Calculated properties

Calculations on the orthorhombic SrCa2Ir (0 0 1) surface in Cmcm, #63 (18.4 Å thick film) with PBEsol yield an E_vac − EF of 2.8 eV.
With r2SCAN, we obtain for the (110) surface of WIr2In in P4/mmm (12.1 Å film) an E_vac − EF of 4.7 eV.
Calculations on a two-dimensional crystal of trigonal PtPdTe3Se in P3m1, #156 (1L nanosheet) with LDA (remark: doubtful) yield an E_vac − EF of 5.2 eV.
With GAM, we obtain for the monoclinic H2V2O5 (1 0 0) surface in C2/m, #12 (6.0 Å thick film) an E_vac − EF of 5.1 eV.